According to ωB97M-V//ωB97X-D3(BJ), gaseous P2 (name: diphosphorus) has an E(cation//cation) − E(cation//neutral) of -0.14 eV and a change in anion energy upon geometry optimization from the neutral structure of -0.14 eV.
At the r2SCAN level, a Zn atom (bonded to 4 O; 3.32 Å from the defect) at an O vacancy holding one H (charge -1; as H on metal; the missing O was bonded to 2 Ga and 1 Zn; nearest metals Ga at 1.9 Å, Zn at 1.9 Å, Ga at 2.4 Å, Zn at 3.2 Å and Ga at 3.3 Å) in a-GaZnO (Ga:Zn = 1:1) (remark: not checked against measurements; a learned potential made the glass; metals trap two of the electrons, and in HSE06 such forms are almost never as stable as charge +1; without the cell's charged background, about 0.2 eV higher per unit of positive charge; with the core hole its sign may differ) shows a Zn 1s XPS binding energy shift (initial-state approximation) referenced to the mean of all Zn sites in the defect-free film of -0.13 eV and a change in the atom's initial-state Zn 1s binding energy on introducing the defect of 0.05 eV.
At the scalar-relativistic r²SCAN level, a pair of neutral Fe and Nb atoms in vacuum (lowest electronic state found) shows an energy of the second-lowest electron configuration found relative to the lowest at r = 1.8 Å of 0.20 eV.
At the HSE06 + one-dimensional multiphonon theory level, the vacancy-B pair (V_Si–B_Ge) in zinc blende SiGe (an ordered alloy, net spin 2 μB at charge -1 and 1 μB at charge -2) (remark: the spin is unsure; the pair isn't bound at some charges; from an extrapolated curve; such values missed their lab check badly, and real capture can be far faster) shows a σn (direct multiphonon, 300 K, q = -1) of 1.5e-16 cm², a σn (direct multiphonon, 150 K, q = -1) of 6e-17 cm², a σn (direct multiphonon, 450 K, q = -1) of 2.1e-16 cm², an electron trapping coefficient at 300 K via direct multiphonon emission, trap charge state -1 prior to capture of 3.1e-09 cm³/s and an activation energy of the electron capture cross-section near 300 K, charge state -1 of 0.02 eV.